DFT results

KRbWCl6 (F-43m) / DFT (LDA) / energy of formation: -1.56 eV/atom
In12P6As3BiSb2 (P1) / PET-OMat-S (machine-learned potential) / energy of formation: -0.15 eV/atom